Calculated properties

IrCuAl₃ (No. 156) (-3.6% biaxial strain in the (10-10) plane) was studied in PBEsol, where its density of states within about 0.2 eV of the Fermi level equals 0.210 states/eV per atom. PtPdNi₂Ge₄ (No. 6) (-2.25% uniaxial strain along [010]) was studied in revPBE, where its density of states within about 0.2 eV of the Fermi level equals 0.366 states/eV per atom. Within PBE, PtNi3GeSi3 (Pm) (-1% biaxial strain in the (010) plane) is found to have a density of states within about 0.2 eV of the Fermi level of 0.299 states/eV per atom, an energy relative to the unstrained cell of 1.711 meV/atom and a mean in-plane stress, positive in tension of -1.760 GPa. Within LAK, Mo₂Co₂NiSi₄ (No. 156) (+3% biaxial strain in the (0001) plane) (remark: doubtful: the k-mesh, or the interpolation on it, may be too coarse) is found to have a density of states within about 0.2 eV of the Fermi level of 0.576 states/eV per atom.